Simulation summary

Formula; Symmetry; Theory; Width of the photon-energy range with hyperbolic dispersion [eV]; Mean interband ε″ (800–2500 nm)
monoclinic La4Si2Sn5; P2/m; DFT-r2SCAN; 0.00; 43
trigonal Ag8In3Y; P3m1; DFT-r2SCAN; 0.00; 83
orthorhombic MgPtSi; Pnma; DFT-r2SCAN; 0.00; 27
monoclinic IrSrZn3; C2/m; DFT-r2SCAN; 0.00; 28
La8Ga2Al; C2/m; DFT-r2SCAN; 0.00; 52
orthorhombic AgNi3Y4; Pmm2; DFT-r2SCAN; 0.00; 35
orthorhombic Ni4P2Sr; Cmmm; DFT-r2SCAN; 0.00; 26
orthorhombic AsTe3; Cmmm; r2SCAN+rVV10; 0.00; 45
rhombohedral Co3CuMg2; R-3m; DFT-r2SCAN; 0.00; 29
orthorhombic Nb12Sb3Ta; Pmmm; DFT-r2SCAN; 0.00; 64
tetragonal Al4Ca2Cu3Ga; P-4m2; DFT-r2SCAN; 0.00; 30
tetragonal Ba2Bi5Ga; I4mm; r2SCAN+rVV10; 0.00; 31
tetragonal Ba2Ga; I4/mmm; r2SCAN+rVV10; 0.00; 22
tetragonal Pd4Si3Y2Zn; P-4m2; DFT-r2SCAN; 0.00; 34
orthorhombic InNi2Sn2; Pmmn; DFT-r2SCAN; 0.00; 41
orthorhombic C2PV4; Cmcm; DFT-r2SCAN; 0.00; 51
tetragonal NiPt4Si3Y2; P-4m2; DFT-r2SCAN; 0.00; 32
orthorhombic FeMn; Pmmn; DFT-r2SCAN; 0.18; 30
WPd2Cu; P4/mmm; DFT-r2SCAN; 0.00; 43
orthorhombic CuZr; Pnma; DFT-r2SCAN; 0.00; 41
V3Fe; P4/mmm; DFT-r2SCAN; 0.00; 48
rhombohedral AlBaMg2Zn4; R-3m; DFT-r2SCAN; 0.00; 38
orthorhombic CuMg2Sr; Cmcm; DFT-r2SCAN; 0.00; 33
hexagonal Cd2Sm; P6/mmm; DFT-r2SCAN; 0.00; 23
orthorhombic La3S2Sb; Immm; r2SCAN+rVV10; 0.00; 3.6
orthorhombic Ag4F3; Amm2; DFT-r2SCAN; 1.13; 2.9
Mg7In5; C2/m; DFT-r2SCAN; 0.00; 84
tetragonal Ba2CuGa4Ge3; P-4m2; DFT-r2SCAN; 0.00; 34
tetragonal Mg2Sc5; I4/mmm; DFT-r2SCAN; 0.00; 42
tetragonal CuIn4Rh5; P4/mmm; DFT-r2SCAN; 0.00; 33
rhombohedral Ba2S6ScTi; R-3m; DFT-r2SCAN; 0.00; 3.0
monoclinic Cu3Ge2Mg2; C2/m; DFT-r2SCAN; 0.00; 35